DFT results

Within DFT-HSE06, B on Ga's site next to interstitial N in wurtzite GaN (P63mc) (charge 0, spin 1/2, about Cs symmetry, nucleus: Ga with 5 N at 1.98 to 2.17 Å, 2.17 Å from the atom with the most spin) is found to have a ⁶⁹Ga quadrupole coupling constant of 8.32 MHz, a η of 0.35, a Voronoi spin population of the atom of -0.002 electrons, an atomic s spin population ρs (PAW sphere) of -0.001 electrons and a local p-channel spin population (PAW-sphere projection) of -0.003 electrons. A vacant gallium site in beta-gallium oxide (C2/m, monoclinic) (charge 0, spin 1/2, on the Ga site with 4 O at a mean 1.84 Å, about C1 symmetry, nucleus: Ga with 4 O at 1.83 to 1.85 Å, 3.98 Å from the atom with the most spin) was studied in r2SCAN on HSE06 geometries (remark: this charge is never the stable one), where its ⁶⁹Ga quadrupole coupling constant equals 16.0 MHz and its Voronoi spin population of the atom equals 0.001 electrons.